Calculated properties

- CuMnSeTe (R3m): PBEsol (remark: not the ground state) magnetic moment per atom 1.01 μB per atom
- ZrCrP (Pnma): PBE magnetic moment per atom 0.00 μB per atom
- V2Al2Cs2O9 (P-1): PBE+U magnetic moment per atom 0.00 μB per atom
- TaZnNdPbO6 (F-43m), at 15 GPa: PBE magnetic moment per atom 0.30 μB per atom
- FeMnTe2, freestanding sheet: HSE06 magnetic moment per atom 1.59 μB per atom
- VSSe (P-3m1): r2SCAN+rVV10 magnetic moment per atom 0.31 μB per atom
- Pd9PtFe2 (P4/mmm): PBEsol magnetic moment per atom 0.77 μB per atom
- BiMn2ScO6 (R3), -1.6% biaxial strain in the (0001) plane: PBE (remark: doubtful) magnetic moment per atom 0.80 μB per atom
- CoBrI (R3m): rev-vdW-DF2 magnetic moment per atom 0.00 μB per atom
- Cr3TiO6 (R3), [1-100] axis strained uniaxially by +1%: PBEsol magnetic moment per atom 0.20 μB per atom
- RuRhCo6 (Pmm2), +5.4% shear strain between [010] and [001]: LDA magnetic moment per atom 1.11 μB per atom
- CoNiSi2 (Pmm2): r²SCAN magnetic moment per atom 0.11 μB per atom